First-principles data

We ran transition-state theory on ωB97M-V//r2SCAN+rVV10 on the reaction O-H* + B2H6 → O-B2H5* + H2 on a-HfO2 with an OH site density of 6.7 sites/nm² (1.19 nm² cell, gas at 10 Pa) (remark: r2SCAN+rVV10 missed its lab check on sticking probabilities; a lower path may exist; one patch of a glass that a learned potential made; other bonds change too) and found that its Arrhenius activation energy of the reaction from the adsorbed state (250 °C) is 0.97 eV, its log10 of the rate constant of the reaction from the adsorbed state in s⁻¹ (250 °C) is 1.5, its log10 of the reverse rate constant in s⁻¹ (250 °C) is 1.2 and its log10 of the reaction probability per collision (250 °C) is -8.7. When the reaction O-H* + SiHCl3 → O-SiHCl2* + HCl on a-SiO2 with an OH site density of 4.1 sites/nm² (1.45 nm² cell, gas at 10 Pa) is calculated with transition-state theory on r2SCAN+rVV10 (remark: this method missed its lab check on sticking probabilities; a lower path may exist; one patch of a glass that a learned potential made; the adsorbed and transition states count from slightly different forms of the surface; the reference surface relaxed to a lower form; the slab has a lower form), the Arrhenius activation energy of the reaction from the adsorbed state (250 °C) is 0.80 eV and the log10 of the prefactor of the reaction from the adsorbed state in s⁻¹ (250 °C) is 11.0. When the reaction Ru(EtCp)(dmpd) → C14H19Ru* + H* (by C-H scission; Ru(EtCp)(dmpd) = (2,4-dimethylpentadienyl)(ethylcyclopentadienyl)ruthenium) at a full inhibitor layer of acetylacetone (enol) (bound by Hacac → C5H7O2* + ½ H2; 2.7 per nm²), less one molecule per cell, on bare (111) face of copper (1.48 nm² cell, gas at 10 Pa) is calculated with transition-state theory on rev-vdW-DF2//r2SCAN+rVV10 (remark: not checked against measurements; the inhibitors move aside, over an unknown barrier; with estimated vibrations), the Arrhenius activation energy of the reaction from the adsorbed state (250 °C) is 1.49 eV, the log10 of the rate constant of the reaction from the adsorbed state in s⁻¹ (250 °C) is -0.3, the log10 of the reverse rate constant in s⁻¹ (250 °C) is 6.2 and the log10 of the reaction probability per collision (250 °C) is -11.3.